Computed values

Compound & Symmetry & Case & Functional & Remark & A_iso(¹⁷⁷Hf) [MHz] & Axial part (A∥ − A_iso)/2 of the ¹⁷⁷Hf hyperfine tensor [MHz] \\
\hline
monoclinic HfO2 & P21/c & N(O)–Sn(Hf), charge +2, spin 1/2, on the O site with 3 Hf at a mean 2.08 Å, about C1 symmetry, nucleus: Hf with 6 O at 2.05 to 2.23 Å and 1 N at 2.24 Å, 2.24 Å from the atom with the most spin & r²SCAN on HSE06 geometries & the isotropic part lacks core polarization & -17.9 & -0.89 \\